compound  space group  system  functional  result
monoclinic HfO2  P21/c  F on O's site next to Ti on Hf's site, charge -1, spin 1, on the O site with 3 Hf at a mean 2.08 Å, about C1 symmetry, nucleus: O with 3 Hf at 2.10 to 2.19 Å and 1 Ti at 2.23 Å, 2.23 Å from the atom with the most spin  DD-PBE0 on HSE06 geometries  ¹⁷O isotropic hyperfine coupling constant 1.75 MHz; A_dip(¹⁷O) (A∥ = A_iso + 2A_dip) -1.00 MHz; Voronoi spin population of the atom 0.042 electrons
α-Al2O3  R-3c  Tc on Al's site, charge -1, spin 1/2, about C3 symmetry, nucleus: O with 3 Al at 1.81 to 1.98 Å and 1 Tc at 2.10 Å, 2.1 Å from the atom with the most spin, mean of 3 alike  DD-PBE0 on HSE06 geometries  ¹⁷O isotropic hyperfine coupling constant -0.27 MHz; A_dip(¹⁷O) (A∥ = A_iso + 2A_dip) -3.23 MHz; electric quadrupole interaction constant eQV_zz/h of O-17 2.46 MHz; Voronoi spin population of the atom 0.022 electrons